When the reaction Si-C + H2O → Si-OH + H-C of one molecule with one Si-C bond in a-SiOCN (11 at.% H, Si40O40N18C10H14 supercell) (at one 1.98 Å bond picked for a low transition state and for a low product, with the attacked Si bonded to 2 O, 1 N and 1 C, and the leaving C to 2 H and 2 Si at angles of 97°, 109° and 140° to the bond) is calculated with r²SCAN on r²SCAN+rVV10 geometries (remark: barely checked against measurements; the glass is a bond-switching model; probably about 0.2 eV too low, to judge by coupled cluster on molecules), the transition-state energy (relative to the free gas and the empty glass) is 0.60 eV and the activation barrier (from the molecule's lowest state beside the bond) is 1.08 eV.

We ran B2GP-PLYP-D3(BJ)//ωB97X-D3(BJ) on gaseous SnMe(OH)2 (name: dihydroxo(methyl)tin) (remark: not checked against measurements) and found that its vertical ionization energy is 8.12 eV, its adiabatic ionization energy is 7.19 eV, its vertical electron affinity is 1.66 eV, its adiabatic electron affinity is 2.29 eV and its anion vertical detachment energy is 2.75 eV.

When an O atom (bonded to Ru, and to Si of the surface; one of 2 alike) of intact adsorbed RuO4 on Si(100)-(2×1):Cl with Cl–Si–Si–Cl dimers (surface concentration Γ = 0.85 nm⁻²) is calculated with HSE06 ΔSCF on r²SCAN+rVV10 geometries (remark: its lab check passed, but had no case like this; at best metastable, as a reacted form is lower; a bond of the surface opens; less sure, as electrons probably drifted into a level that the hole pulls down), the core-level O 1s binding energy (from the vacuum level of the adsorbate-free surface, calibrated to one measured line) is 536.43 eV.

We ran HSE06 hybrid DFT on interstitial Mo in ferroelectric LiNbO3 (R3c) (with the pure elements as reservoirs) (remark: a lower state may be missing; a hybrid suits this metal reservoir poorly; not checked against measurements) and found that its formation energy with Fermi level at valence band top (charge +2) is -5.30 eV and its formation energy with Fermi level at valence band top (charge 0) is 3.14 eV.

We ran optB88-vdW//rev-vdW-DF2 on formation of cyclo[CCCHCHCH]* and H* from cyclo[CCHCHCHCH]* on the IrAl(110) facet with Al/Ir termination (remark: not checked against measurements) and found that its reaction energy (each species adsorbed separately) is -0.32 eV.

When a surface Cu atom (bonded to 9 Cu, and to Cl of the adsorbate; level with the adsorbate-free surface's top heavy atom; one of 9 alike) beside reacted SbCl3 (split into Sb (on Cu) and 3 × Cl (on Cu)) on clean Cu(111) (surface concentration Γ = 1.14 nm⁻²) is calculated with r²SCAN+rVV10 (remark: other products may be lower), the shortest bond length Cu-Cu is 2.47 Å, the longest bond length Cu-Cu is 2.58 Å and the bond length Cu-Cl (to the adsorbate) is 2.37 Å.

We ran RPBE//rev-vdW-DF2 on CHCCCCH adsorbed on Mo(110) (remark: the same calculation in rev-vdW-DF2 missed its lab check) and found that its formation energy (against CH4(g) and H2(g)) is 6.18 eV.

We ran PBEsol (partly with r²SCAN force constants) + T-matrix and Boltzmann transport on phosphorus-site arsenic (As_P) in 3C-gallium monophosphide (electrically neutral) (remark: the same calculation in r2SCAN missed its lab check) and found that its lattice thermal conductivity at 300 K (1e17 defects/cm³) is 96.8 W/(m K), its lattice thermal conductivity at 300 K (1e18 defects/cm³) is 95.9 W/(m K), its lattice thermal conductivity at 300 K (1e19 defects/cm³) is 88.3 W/(m K), its lattice thermal conductivity at 300 K (1e20 defects/cm³) is 60.3 W/(m K) and its lattice thermal conductivity at 300 K (1e21 defects/cm³) is 29.1 W/(m K).

When wurtzite GaN co-doped with Zn (25% of cation sites) and Hf (25% of cation sites) (no applied stress, one SQS realization with cell contents Ga24Zn12Hf12N48, uniformly poled (one domain)) is calculated with r²SCAN+rVV10, the clamped-ion piezoelectric constant e33 is -0.89 C/m², the internal-strain part of the piezoelectric constant e33 is 3.40 C/m² and the clamped-ion elastic constant C33 is 384 GPa.

We ran r2SCAN meta-GGA on a Zn atom (bonded to 5 O at 2.00 to 2.12 Å) in a-InGaZnO4 (cooling rate 3 K/ps) (pristine structure from quench run 1) (remark: such values missed their lab check; a learned potential made the glass; the sign means little, as η is near 1) and found that its quadrupole coupling C_Q of ⁶⁷Zn is -13.9 MHz and its field-gradient asymmetry η is 0.99.

When CH3N(CH3)CH2C* dissociation to CH3N(CH3)CHC* + H* on the NiAl(110) surface exposing both Al and Ni is calculated with RPBE//rev-vdW-DF2, the activation barrier from the adsorbed reactant is 0.95 eV.

When the etch step (*O)3Si(CH3) + HF(g) → (*O)3SiF + CH4(g) (HF replacing CH3) on amorphous SiO2 with 4.1 Si-CH3 per nm² (at the Si that starts bonded to O at 1.61, O at 1.64, O at 1.66 and C at 1.84 Å, whose 1.84 Å bond breaks, 1.45 nm² cell) is calculated with r²SCAN+rVV10 (remark: may include the release of crowding strain; one patch of a glass that a learned potential made; one site of one small amorphous model), the zero-point correction to the reaction energy (from the separated reactants to the separated products) is 0.04 eV.

When an O atom (bonded to 2 In and 1 Ga at 1.84 to 2.11 Å) in a-InGaZnO (In:Ga:Zn = 3:1:1) (pristine structure from quench run 3) is calculated with HSE06 on r²SCAN geometries (remark: such values missed their lab check; a learned potential made the glass), the quadrupole coupling C_Q of ¹⁷O is 4.60 MHz.

We ran RPBE//rev-vdW-DF2 on the dissociation step *CCCHCCHCC → *CCHCCHCC + *C on the (10-15) facet of Ru (remark: not checked against measurements) and found that its reaction energy (each species adsorbed separately) is 0.01 eV.

We ran r2SCAN meta-GGA on a Ga vacancy near the interface of Al2O3 on GaN(0001) (1.6 Å into GaN from interface 2, N-polarity (000-1) face of GaN touching Al2O3, 4 bonds to N) (remark: one site in one model; the defect moves or rebonds away from this site; the same calculation in HSE06 missed its lab check) and found that its effective correlation energy U (charge +2) is 0.62 eV, its effective correlation energy U (charge +1) is -0.66 eV and its effective correlation energy U (charge 0) is 0.48 eV.

We ran scalar-relativistic PBE0 on an isolated pair of neutral Ru and Lu atoms (lowest electronic state found, head-on collision, by centre-of-mass energy) (remark: not checked against measurements) and found that its distance of closest approach (at 1000 eV) is 0.705 Å and its distance of closest approach (at 3000 eV) is 0.522 Å.

When Ge+Ti co-substituted Hf0.5Zr0.5O2 with the tetragonal P42/nmc structure (cation-site fractions: 6.25% Ge, 6.25% Ti) (zero external stress, random alloy modelled by one Hf14Zr14Ge2Ti2O64 SQS) is calculated with r2SCAN meta-GGA (remark: not checked against measurements; the tetragonal cell is distorted, and is tetragonal only on average), the shortest edge of the pseudocubic cell is 5.044 Å, the middle edge of the pseudocubic cell is 5.053 Å and the longest edge of the pseudocubic cell is 5.245 Å.

We ran r²SCAN+rVV10 on XeF2 adsorbed on the hydroxylated (10-10) surface of wurtzite ZnO carrying 3.0 terminal OH, 3.0 bridging OH and 3.0 H2O per nm² (molecular adsorbate, areal density 0.75 nm⁻²) (remark: at best metastable, as a reacted form is lower in r2SCAN+rVV10) and found that its deformation energy of the surface is 0.04 eV, its deformation energy of the adsorbate is 0.01 eV, its interaction energy of the deformed adsorbate and surface is -0.55 eV, its nonlocal dispersion term of the adsorption energy is -0.22 eV, its zero-point energy change on adsorption is 0.01 eV and its highest harmonic wavenumber of the adsorbate is 534 cm-1.

We ran r²SCAN ΔSCF on r²SCAN+rVV10 geometries on a Co atom (bonded to 3 C and N, and to 2 Al and Ru of the surface) of intact adsorbed Co(CO)3(NO) on bare RuAl(110) (coverage 1.00 per nm²) (remark: not checked against measurements; at best metastable, as a reacted form is lower; less sure for a transition metal in a compound) and found that its core-level Co 2p3/2 binding-energy shift (relative to Co bonded to N and 3 C in gaseous Co(CO)3(NO), after adding the adsorbate-free surface's work function) is -4.04 eV, its initial-state part of the Co 2p3/2 shift (relative to Co bonded to N and 3 C in gaseous Co(CO)3(NO), after adding the adsorbate-free surface's work function) is -1.17 eV and its final-state (screening) part of the Co 2p3/2 shift (relative to Co bonded to N and 3 C in gaseous Co(CO)3(NO), after adding the adsorbate-free surface's work function) is -2.87 eV.

We ran DFT (PBEsol) on HfO2 (polar orthorhombic Pca2₁) doped with La on 6.25% of the cation sublattice and charge-balanced by vacancies on 1.56% of O sites (one Hf30La2O63 quasi-random supercell as a single-domain (001) film, equibiaxial strain of -3%, Voigt axes set with 1 on the long axis and 3 on the polarization vector counted from the fluorite structure) (remark: not checked against measurements) and found that its piezoelectric constant e31 is -0.71 C/m², its piezoelectric constant e32 is -1.50 C/m², its piezoelectric constant e15 is 0.05 C/m² and its piezoelectric constant e24 is 0.77 C/m².

We ran r²SCAN+rVV10 on layered hexagonal (held flat) Al0.75Sc0.25N with Gd on 12.5% of the cation sites (stress-free, one quasi-random Al30Sc12Gd6N48 cell) and found that its volume per cation site is 23.23 Å³ and its c/a ratio is 1.262.

When an Mg atom inserted into amorphous Al2O3 (charge state +2, averaged over cells) is calculated with r2SCAN meta-GGA (remark: not checked against measurements; a learned potential made the glass; a lower path may be missing), the barrier to migrate 10 Å from its lowest site is 2.89 eV.

When formation of the Cl⁺ fragment ion from gaseous MoClBr⁺ by neutral loss of MoBr is calculated with ωB97M-V//ωB97X-D3(BJ) (remark: not checked against measurements), the dissociation energy at 0 K is 8.27 eV.

When near-interface Si dangling bond (back bonds: 2 Si, 1 O) in a HfO2/SiO2/Si(001) stack (0.6 Å into the Si from interface 1, the upper (001) face of Si against SiO2, total charge +1, reaction: Si-H + H on an anion → bare Si + H2) is calculated with r²SCAN + harmonic transition-state theory (remark: one path at one site in one model; only H's modes are counted; no tunnelling; the same calculation in HSE06 missed its lab check), the kinetic isotope effect on the forward rate, hydrogen over deuterium (at 125 °C) is 2.6, the kinetic isotope effect on the forward rate, hydrogen over deuterium (at 400 °C) is 1.8, the kinetic isotope effect on the reverse rate, hydrogen over deuterium (at 125 °C) is 1.5 and the kinetic isotope effect on the reverse rate, hydrogen over deuterium (at 400 °C) is 1.7.

We ran rev-vdW-DF2 with HSE06 band edges on arsenic-site germanium (Ge_As) in zinc-blende indium monoarsenide (F-43m) (atoms exchanged with reservoirs of the pure elements) (remark: not checked against measurements) and found that its formation energy with Fermi level in mid gap is 1.36 eV and its most stable charge with Fermi level in mid gap is -1 e.

We ran ωB97M(2)//PBE0-D3(BJ) on the gas-phase reaction GeCl3(NEtMe) → GeCl3 + NEtMe (remark: not checked against measurements) and found that its bond dissociation enthalpy at 298 K is 312.9 kJ/mol.

We ran ωB97X-D3(BJ) on the gas-phase reaction RuO4 + Si(CH3)(OSiH3)3 → RuO3(OSi(OSiH3)3)(CH3) (second reactant: a molecular model of a methyl; surface modeled: a low-k organosilicate) (remark: a species has a lower, rearranged form) and found that its reaction entropy at 298 K and 1 bar is -168.0 J/(mol K) and its zero-point contribution to the reaction enthalpy is 6.9 kJ/mol.

We ran RPBE//rev-vdW-DF2 on dissociation of adsorbed C2H5 into adsorbed CH3CH and an adsorbed H atom on Al-terminated γ-TiAl(110) and found that its activation barrier from the adsorbed reactant is 1.20 eV.

When Bi_6 on 2D hexagonal BN (monolayer) (lowest total energy among the structures sampled, no cluster-surface reaction) is calculated with r²SCAN+rVV10 (remark: this method missed its lab check; the program warned about an electronic state), the energy to detach one atom as an isolated adatom is 2.33 eV.

When the reaction MoOF3* + H2 → MoHOF2* + HF on β-Si3N4(0001) with 6.0 OH and 6.0 NH per nm², carrying the product of O-H* + MoOF4 → O-MoOF3* + HF (lateral cell area: 1.50 nm²) is calculated with r²SCAN+rVV10 (remark: the precursor's own reaction is doubtful; the slab has a lower form), the H-F distance at the transition state (a bond that the reaction forms) is 1.19 Å, the Mo-H distance at the transition state (a bond that the reaction forms) is 1.91 Å, the H-H distance at the transition state (a bond that the reaction breaks) is 0.99 Å, the Mo-F distance at the transition state (a bond that the reaction breaks) is 2.36 Å, the lower bound on the transition state's imaginary frequency is 684 cm-1 and the zero-point correction to the transition-state energy (relative to the separated reactants) is 0.12 eV.

When the reaction cyclo[CH(SiCl)CHCHCHCH]* → (Cp)* + SiCl* on Si-terminated C49-TiSi2(021) (axes a < c < b) is calculated with optB88-vdW//rev-vdW-DF2 (remark: not checked against measurements), the reaction energy (each species adsorbed separately) is -0.01 eV.

We ran PBEsol on HSE06 geometries on the chlorine–vacancy complex (Cl_O–V_O) in monoclinic zirconium(IV) oxide (P21/c) (charge -2, spin 1/2, on the O site with 4 Zr at a mean 2.21 Å and the O site with 3 Zr at a mean 2.09 Å, about C1 symmetry, nucleus: Cl with 3 Zr at 2.41 to 2.59 Å and 3 O at 2.67 to 2.73 Å, part of the defect, 4.38 Å from the atom with the most spin) (remark: the isotropic part lacks core polarization; in a test radical the isotropic part was over 25% off the all-electron value) and found that its isotropic ³⁵Cl hyperfine coupling a is -0.09 MHz and its axial ³⁵Cl hyperfine coupling b (A∥ = a + 2b) is 0.28 MHz.